Simulation summary

YCu3O6 (space group P63mc) / DFT-r2SCAN / mass per unit volume: 5.49 g/cm³ / formation energy ΔE_cp relative to the most competing phases: 50 meV atom⁻¹ / cohesive energy: 4.73 eV atom⁻¹
Zr3O2 (space group P6/mmm), NM calculation / DFT-r2SCAN / theoretical band gap: 0.00 eV
TiTaFe2 (space group Fm-3m), double counting: fixed, bands: r2scan, kelvin: 600 / r2SCAN+DMFT at 600 K with a fixed double counting, paramagnetic / DMFT gap in the paramagnetic phase: 0.0 eV / maximum persistent local moment μ_loc (one Cartesian component, paramagnetic DMFT): 0.40 μ_B
Zn3TeS2 (space group P31) / r2SCAN+rVV10 / magnetic moment per atom: 0.00 Bohr magnetons per atom
Sr12Co5MnGa6As6O18 (space group C222) / DFT-r2SCAN / mass per unit volume: 5.84 g/cm³ / cohesive energy: 4.85 eV atom⁻¹ / N(E_F): 0.081 per eV per atom
BaMgO2 (space group P4/nmm) / DFT-r2SCAN / volume: 15.1 Å³ per atom
Zr2PtSb4 (space group I4/mmm) / r2SCAN+rVV10 / mass per unit volume: 9.52 g/cm³ / formation energy ΔE_cp relative to the most competing phases: 317 meV atom⁻¹ / cohesive energy: 4.62 eV atom⁻¹ / N(E_F): 0.45 per eV per atom
(ClF6)(BF4) (space group P4/n) / DFT-r2SCAN / volume: 12.4 Å³ per atom
HfSbSiSe6 (space group P-1) / r2SCAN+rVV10 / volume: 26.9 Å³ per atom
TiTcO4 (space group P-421m) / r2SCAN+U / maximum altermagnetic spin splitting: 0.32 eV / mean altermagnetic spin-splitting energy ⟨ΔE⟩: 0.071 eV / energy gain of the most stable altermagnetic configuration over the lowest non-altermagnetic one: -0.1 meV per magnetic atom
MnFe3In4O12 (space group P-6m2) / r2SCAN+U / mass per unit volume: 6.16 g/cm³ / formation energy ΔE_cp relative to the most competing phases: 12 meV atom⁻¹
YWB4 (space group Cmmm), start: HSE06 / G₀W₀@HSE06 with spin-orbit coupling / classification margin from one-shot GW: 0.80 eV / signed inversion gap at the G0W0 level (negative when bands are inverted): 0.80 eV
AuSbF2 (space group P1) / r2SCAN+rVV10 / mass per unit volume: 8.36 g/cm³ / formation energy ΔE_cp relative to the most competing phases: 56 meV atom⁻¹ / cohesive energy: 3.72 eV atom⁻¹ / N(E_F): 0.12 per eV per atom
Ni2FeOsO6 (space group R3) / r2SCAN+U / mass per unit volume: 7.47 g/cm³ / formation energy ΔE_cp relative to the most competing phases: 31 meV atom⁻¹
Fe4GaSb (space group P3m1) / r2SCAN+rVV10 / magnetic moment per atom: 1.58 Bohr magnetons per atom
InMoF6 (space group R-3) / DFT-r2SCAN / formation enthalpy: -2.71 eV atom⁻¹